Computed values

## wurtzite GaN [P6_3mc, no. 186], Ga-site Be complexed with N-site F, charge +1, atom: N with 1 Be at 1.70 Å and 3 Ga at 1.95 to 1.97 Å, 1.7 Å from the defect
r2SCAN ΔSCF results
remark: such values missed their lab check
core-level N 1s binding-energy shift (relative to the perfect crystal): 0.11 eV
initial-state part of the N 1s shift (relative to the perfect crystal): 0.01 eV
final-state (screening) part of the N 1s shift (relative to the perfect crystal): 0.10 eV

## hydroxyl-covered monoclinic HfO2(-111) with OH densities of 2.3 nm⁻² (terminal) and 2.3 nm⁻² (bridging), N atom (bonded to O and Co) of intact adsorbed Co(CO)3(NO), coverage 0.76 per nm²
HSE06 ΔSCF on r2SCAN+rVV10 geometries results
remark: not checked against measurements; a bond of the surface opens
core-level N 1s binding-energy shift (relative to N bonded to O and Co in gaseous Co(CO)3(NO)): -2.95 eV